DFT results

## amorphous In-Ga-O with In:Ga = 2:1, O atom (neighbours Ga at 1.90 Å (which has 5 O), Ga at 1.99 Å (4 O), In at 2.13 Å (6 O), In at 2.43 Å (6 O); 2.79 Å from the defect) at an O vacancy (charge +2; the missing O was bonded to 1 In and 2 Ga; nearest metals Ga at 2.3 Å, Ga at 2.4 Å, In at 2.4 Å, Ga at 3.1 Å and Ga at 3.1 Å), 1 eV smearing, energy calibration from the experimental ZnO peak position
LAK with a full core hole on r²SCAN geometries results
remark: such values missed their lab check; a learned potential made the glass; the structure isn't a minimum in HSE06; includes a lasting rearrangement of the glass
onset of the O K-edge absorption (where the cross-section reaches 0.25 Mb): 531.24 eV
centroid of the O K-edge absorption (over 528 to 548 eV): 538.85 eV
peak energy of the O K-edge absorption (1st of 4 peaks): 532.4 eV
peak energy of the O K-edge absorption (2nd of 4 peaks): 534.6 eV
peak energy of the O K-edge absorption (3rd of 4 peaks): 540.6 eV
peak energy of the O K-edge absorption (4th of 4 peaks): 546.9 eV

## fluorinated ($\bar{1}$11) surface of monoclinic HfO$_{2}$ with 18.3 F atoms per nm², surface F atom (bonded to 2 Hf; 0.3 Å below the adsorbate-free surface's top heavy atom; one of 2 alike) beside intact adsorbed SiMe3(OMe), θ = 0.76 nm⁻²
r²SCAN ΔSCF on r²SCAN+rVV10 geometries results
remark: its lab check passed, but had no case like this; the surface is metastable, as it has a lower form; a bond of the surface opens
core-level F 1s binding energy (from the vacuum level of the adsorbate-free surface, calibrated to one measured line): 692.41 eV

## O$_{2}$_ads → 2 O_ads on Ir(211) (preadsorbed acac, 1.6 nm⁻²), 1.82 nm² cell, acac: acetylacetonate
optB88-vdW//rev-vdW-DF2 results
remark: the same calculation in rev-vdW-DF2 missed its lab check on clean surfaces' barriers; the layer has a lower arrangement that the search missed; the search may have missed a lower arrangement of the layer; no saddle was found on the path; the clean surface's cell may differ in width
energy of the proposed path's top less that on the clean surface, both relative to the gas: 0.06 eV

## amorphous In-Ga-Zn oxide (In:Ga:Zn = 1:3:2), Zn atom (bonded to 4 O; 3.26 Å from the defect) at an O vacancy holding one H (charge -1; as H on metal; the missing O was bonded to 2 Ga and 2 Zn; nearest metals Ga at 1.8 Å, Zn at 2.2 Å, Ga at 2.4 Å, Zn at 3.3 Å and Ga at 3.6 Å)
r²SCAN results
remark: not checked against measurements; a learned potential made the glass; metals trap two of the electrons, and in HSE06 such forms are almost never as stable as charge +1; without the cell's charged background, about 0.2 eV higher per unit of positive charge; with the core hole its sign may differ
initial-state Zn 1s binding-energy shift (relative to its element's mean in the defect-free film): -0.47 eV
initial-state Zn 1s binding-energy shift (relative to the same atom without the defect): -0.28 eV

## amorphous In2O3, H atom (of a hydroxyl; nearest O at 0.968 and 2.20 Å; its O has In at 2.08 Å (which has 4 O), In at 2.31 Å (5 O)) at interstitial H (charge -1; as a hydroxyl; nearest metals In at 2.7 Å, In at 2.8 Å, In at 2.9 Å, In at 3.2 Å and In at 3.7 Å)
LAK on r²SCAN geometries results
remark: such values missed their lab check, which had only other elements; a learned potential made the glass; metals trap two of the electrons, and in HSE06 such forms are almost never as stable as charge +1
quadrupole coupling C_Q of ²H: 0.292 MHz
field-gradient asymmetry η: 0.02

## Be-doped BAs (F-43m, 3.12% of B sites substituted, 1.1×10²¹ cm⁻³), neutral dopants in a periodic supercell, undoped r2SCAN lattice parameters, without SOC
TASK on r²SCAN geometries results
remark: the same calculation in HSE06 missed its lab check
computed change in the band gap (undoped host with as many holes in jellium): 0.020 eV
optical effective mass (undoped host with as many holes in jellium): 0.312 m_e
unscreened plasma energy (undoped host with as many holes in jellium): 2.25 eV

## the reaction Al(N(CH3)2)(Me-amd)* → Al(Me-amd)* + N(CH3)2* on Al/Ru-terminated RuAl(110), Me-amd: N,N'-dimethylacetamidinate
rev-vdW-DF2 results
Al-N distance in the transition state (breaking bond): 2.40 Å
magnitude of the transition state's imaginary frequency (rigid slab): 96 cm-1
net Bader charge on the adsorbate in the transition state: 0.41 e
zero-point correction to the forward barrier: -0.04 eV

## AlN(0001) with a 3:4 ratio of adsorbed F to top-layer Al, Cl atom (bonded to H, and to Al of the surface; donating an H bond to F) of intact adsorbed HCl, θ = 1.00 nm⁻²
r²SCAN ΔSCF on r²SCAN+rVV10 geometries results
remark: its lab check passed, but had no case like this; the slab has an unscreened polarization field; the slab's own field lowers the top's lines by roughly 0.55 eV against the substrate's; at best metastable, as a reacted form is lower; a bond of the surface opens
core-level Cl 2p3/2 binding energy (from the vacuum level of the adsorbate-free surface, calibrated to one measured line): 206.67 eV

## freestanding ($\bar{1}$11)-oriented monoclinic Hf$_{0.5}$Zr$_{0.5}$O$_{2}$ (P21/c) thin film with a thickness of 6 cation layers, Hf and Zr in alternate planes, with 2 H2O taken up on each face, doped with 1 Ge for Hf per 44 Å² cell, dopants in the outermost cation layer at the face with the higher vacuum level before doping
PBEsol on r²SCAN+rVV10 geometries results
remark: not checked against measurements; includes a lasting rearrangement of the host
solution energy (taking up rutile GeO2 and giving off monoclinic HfO2): 0.463 eV per Ge

## the reaction SiHCl3* → SiCl3* + H* on Co/Si-terminated CoSi(100) precovered with 1.9 (EtCp) per nm², 1.56 nm² cell
harmonic transition-state theory on r²SCAN+rVV10//rev-vdW-DF2 results
remark: the same calculation in rev-vdW-DF2 missed its lab check on clean surfaces' barriers; any barrier to entering the layer is left out; the slab's lower magnetic state isn't used; may be too fast, as any rise to the separated fragments isn't counted
log10 of the reaction probability per collision from the gas (300 °C, if the layer doesn't block it): -2.3

## Ni (space group Fm$\bar{3}$m, No. 225), free-standing 0.47 nm diameter [111] nanowire, 10 atoms/cell, 300 K, I ∥ wire axis
r²SCAN on rescaled PBEsol geometries results
remark: not checked against measurements; a lower magnetic state may have been missed; very sensitive to the Fermi level
ballistic conductance (Fermi level shifted by -0.2 eV): 2.43 G₀
ballistic conductance (Fermi level shifted by -0.1 eV): 1.88 G₀
ballistic conductance (Fermi level shifted by +0.1 eV): 3.47 G₀
ballistic conductance (Fermi level shifted by +0.2 eV): 4.18 G₀

## Ru$_{2}$Al$_{3}$ (space group I4/mmm, No. 139), free-standing 0.47 nm diameter [100] nanowire, 4-atom Al$_{2}$Ru$_{2}$ repeat unit
r²SCAN results
remark: magnetic here, unlike the bulk, perhaps spuriously; functionals differ widely on its moments; another spin state competes
density of states at the Fermi level: 0.526 states/(eV atom)

## shorted FeCAP made of (001)-oriented Pca21 Hf$_{0.5}$Zr$_{0.5}$O$_{2}$ and W(110) electrodes, 8 cation planes thick, ordered alloy, epitaxially strained bcc W, ideally abrupt interfaces, single polar domain, polarization with cubic fluorite as zero, directed toward the top, extra O atom between bottom-counted cation planes 4 and 5, one per 79 Å², neutral
r²SCAN+rVV10 results
remark: not checked against measurements
formation energy of the added O (relative to O2 at 0 K, uncorrected): 1.35 eV
number of electrons that the defect gives the bottom electrode's own atoms (Bader): -0.03
number of electrons that the defect gives the top electrode's own atoms (Bader): -0.03
Bader charge of the added O: -0.73 e

## the reaction CH2N* → HCN* + H* on Co/Si-terminated CoSi2(110)
r²SCAN+rVV10//rev-vdW-DF2 results
remark: not checked against measurements
reaction energy (each species adsorbed separately): 0.16 eV

## gas-phase dissociative electron attachment e⁻ + ScCp2(SiH3) → ScCp(SiH3) + Cp⁻
r²SCAN-D4//ωB97X-D3(BJ) results
remark: not checked against measurements
thermochemical threshold energy at 0 K: 2.72 eV

## aqueous conversion of [Ba(C6H5O7)(H2O)5]⁻ (distorted dodecahedral, singlet, ligand bound by 1 alcohol OH and 2 carboxyl O, protonated at coordinated alcohol O) to [Ba(C6H5O7)(H2O)6]⁻ (capped square antiprismatic, singlet, ligand bound by 3 carboxyl O, protonated at alcohol O), balanced by liquid water; ligand, in any protonation state: citrate
LC-ωPBE-D3(BJ)/SMD//B3LYP-D4 with no outer waters results
remark: not checked against measurements
standard Gibbs energy change at 25 °C: 40.5 kJ/mol